TM run on SbSeS (Cm) (remark: doubtful: it includes the strain energy of another functional's geometry) finished: mixing enthalpy with respect to C2/m SbSe2 and C2/m SbS2 = 9.265 meV/atom